Simulation summary

formula & space group & case & theory & result \\
\hline
orthorhombic As$_{2}$S$_{5}$ (diarsenic pentasulfide) & Fdd2, no. 43 & - & r2SCAN meta-GGA & electronic permittivity by r2SCAN 5.39 \\
orthorhombic Sn$_{6}$NiLa$_{2}$ & Amm2, no. 38 & - & the RPA on the bulk modulus (on r2SCAN's orbitals) & bulk modulus by the RPA 72.7 GPa \\
tetragonal Cd$_{5}$OS$_{4}$ & I-4m2, no. 119 & - & DD-r2SCANH with spin-orbit coupling & calculated band gap 2.23 eV \\
monoclinic PdNb$_{2}$Se$_{6}$ & C2/m, no. 12 & (20-1) facet & r2SCAN meta-GGA & work function 5.32 eV \\